1. H interstitial in amorphous In-Si-O (In:Si = 14:1): r²SCAN (remark: a learned potential made the glass; the activation energy is too high, to judge by measurements on In-Ga-Zn oxides) standard deviation over samples of the long-range migration barrier from the deepest site (charge +1) 0.07 eV
2. H interstitial in amorphous In-Zn-O (In:Zn = 5:1): DD-PBE0 (remark: a learned potential made the glass; the activation energy is too high, to judge by measurements; some of HISS's saddles weren't converged) standard deviation over samples of the long-range migration barrier from the deepest site (charge +1) 0.10 eV
3. H interstitial in amorphous In-Si-O (In:Si = 5:1): DD-PBE0 (remark: a learned potential made the glass; the activation energy is too high, to judge by measurements on In-Ga-Zn oxides) standard deviation over samples of the long-range migration barrier from the deepest site (charge +1) 0.18 eV